## SrNiF₆ (strontium nickel fluoride) (space group R-3m)
r2SCAN+U results
remark: has imaginary modes
ion-clamped dielectric constant: 2.97
real part of the refractive index: 1.72
optical birefringence: 0.102
optical reflectivity at photon energies below Eg: 0.071
optical polarizability: 9.15 Å³ per formula unit
wavenumber of the highest-lying longitudinal polar phonon: 694 cm-1

## BiScS3 (space group P21/m)
r2SCAN and r2SCAN+rVV10 results
ion-clamped dielectric constant: 8.04
ionic dielectric constant: 20.4
real part of the refractive index: 2.84
optical birefringence: 0.489
optical reflectivity at photon energies below Eg: 0.229
optical polarizability: 21.0 Å³ per formula unit

## Sr₂MgS₃ (strontium magnesium sulfide) (space group Pnma)
HSE06 results
ion-clamped dielectric constant: 4.31
real part of the refractive index: 2.08
optical birefringence: 0.022
optical reflectivity at photon energies below Eg: 0.123
optical polarizability: 18.5 Å³ per formula unit

## Mn₂VO₃(PO₄) (space group Cm)
r2SCAN+U and HSE06 results
ion-clamped dielectric constant: 3.95
ionic dielectric constant: 6.91
real part of the refractive index: 1.99
optical birefringence: 0.083
optical reflectivity at photon energies below Eg: 0.109
optical polarizability: 15.7 Å³ per formula unit

## Lu2(CN2)3 (space group R32)
HSE06 results
ion-clamped dielectric constant: 3.47
real part of the refractive index: 1.86
optical birefringence: 0.552
optical reflectivity at photon energies below Eg: 0.091
optical polarizability: 18.0 Å³ per formula unit

## CsH₃P₂O₇·H₂O (space group P-1)
r2SCAN results
ion-clamped dielectric constant: 2.28
ionic dielectric constant: 3.79
real part of the refractive index: 1.51
optical birefringence: 0.030
optical reflectivity at photon energies below Eg: 0.041
optical polarizability: 14.1 Å³ per formula unit

## Fe₅O₈ (iron oxide) (space group C2/m)
HSE06 results
ion-clamped dielectric constant: 5.97
real part of the refractive index: 2.44
optical birefringence: 0.253
optical reflectivity at photon energies below Eg: 0.176
optical polarizability: 20.9 Å³ per formula unit

## potassium lead hexanitrocuprate(II) (space group Fmmm)
HSE06 results
ion-clamped dielectric constant: 2.90
real part of the refractive index: 1.70
optical birefringence: 0.097
optical reflectivity at photon energies below Eg: 0.068
optical polarizability: 27.9 Å³ per formula unit
lab value: K2PbCu(NO2)6 (Fm-3): refractive index = 1.8 (at 589 nm)